Calculated properties

molybdenum disilicide (I4/mmm), C11b structure, under a constant hydrostatic pressure of 8 GPa, in tension along [100], other stresses relaxed, stress and strain counted from the hydrostatic state; r²SCAN; strain enthalpy (at 1% tensile strain): 1.6 meV/atom; strain enthalpy (at 2.5% tensile strain): 10.0 meV/atom; strain enthalpy (at 5% tensile strain): 38.6 meV/atom; strain enthalpy (at 7.5% tensile strain): 83.2 meV/atom; strain enthalpy (at 10% tensile strain): 141.5 meV/atom; strain enthalpy (at 12.5% tensile strain): 211.2 meV/atom
InP (F-43m), under a constant hydrostatic pressure of 8 GPa, in tension along [111], other stresses relaxed, stress and strain counted from the hydrostatic state; r²SCAN; strain enthalpy (at 27.5% tensile strain): 555.2 meV/atom; strain enthalpy (at 30% tensile strain): 625.6 meV/atom
silicon (Fd-3m), under a constant hydrostatic tension of 2 GPa, in tension along [100], other stresses relaxed, stress and strain counted from the hydrostatic state; r²SCAN; strain enthalpy (at 30% tensile strain): 665.4 meV/atom; strain enthalpy (at 32.5% tensile strain): 747.6 meV/atom
tantalum (Im-3m), under a constant hydrostatic pressure of 8 GPa, in shear on (112) along [-1-11], other stresses relaxed, stress and strain counted from the hydrostatic state; r²SCAN; strain enthalpy (at 1.4% shear strain): 0.7 meV/atom; strain enthalpy (at 3.5% shear strain): 4.3 meV/atom; strain enthalpy (at 7% shear strain): 16.8 meV/atom; strain enthalpy (at 10.5% shear strain): 36.6 meV/atom; strain enthalpy (at 14% shear strain): 60.5 meV/atom